Simulation summary

hybrid DFT (HSE06) run on monoclinic Cu2InGaSe2Te2 (C2), (100) facet, 8.8 Å thick finished: electron affinity (EA) = 3.50 eV
SCAN+rVV10 run on rhombohedral MgBe2Zn2S5 (R3m), (11-20) facet, 7.3 Å thick finished: electron affinity (EA) = 2.97 eV
r2SCAN+rVV10 run on monoclinic In3AlN2As2 (Cm), (010) facet, 5.5 Å thick finished: electron affinity (EA) = 4.36 eV
DFT (LDA) run on ZnInPS (R3m), (11-20) surface, 4.0 Å film finished: electron affinity (EA) = 3.70 eV
WC run on Sn2Te5 (C2/m), (010) surface, 10.7 Å film finished: electron affinity (EA) = 4.10 eV
PBEsol+U run on monoclinic Sc2CrF8 (C2/m), (110) facet, 10.2 Å thick finished: electron affinity (EA) = 4.40 eV
hybrid DFT (HSE06) run on RbKNaSb (F-43m), (110) surface, 11.5 Å film finished: electron affinity (EA) = 1.99 eV
HISS run on orthorhombic MgZnTe2 (Pna21), (010) facet, 17.7 Å thick finished: electron affinity (EA) = 2.97 eV
hybrid DFT (HSE06) run on K2MoO2S2 (C2/c), (001) surface, 4.1 Å film finished: electron affinity (EA) = 2.70 eV
DFT (r2SCAN) run on CaBiO2Cl (P21/m), (001) surface, 14.9 Å film finished: electron affinity (EA) = 0.77 eV
HISS run on cubic RbK2P (Fm-3m), (110) facet, 16.8 Å thick finished: electron affinity (EA) = 1.68 eV
hybrid DFT (HSE06) run on triclinic RbCl3 (P-1), (100) facet, 16.5 Å thick finished: electron affinity (EA) = 3.90 eV